{"compound": "thermal ALD of Ir on Ir(211) from IrCp(CO)2, then HCOOH", "system": "doses: 10 Pa for 2 s then 100 Pa for 10 s, with 5 s purges", "method": "a mean-field microkinetic model on RPBE//rev-vdW-DF2 (worse than guessing on published processes)", "remark": "this model missed its lab check; every site acts as a step edge in the model; the precursor already loosens a ligand as it lands; the model has no sink for the precursor's carbon, so any that stays limits growth; no growth of Ir, with solid C favoured; that may be false, as this functional puts deposition too far uphill", "net Ir gain per ALD cycle at a substrate temperature of 400 °C [atoms/nm²]": 0.078}